Simulation summary

Within r2SCAN+rVV10, rhombohedral AlH6Y (space group R-3m) is found to have a shear modulus of 57 GPa and a Young's modulus of 139 GPa.

Within r2SCAN, Dy2Ni2Sn (space group P4/mbm) is found to have a density of 9.58 g/cm³, an energy above competing phases of 20 meV/atom and a states at Fermi level of 0.55 per eV per atom.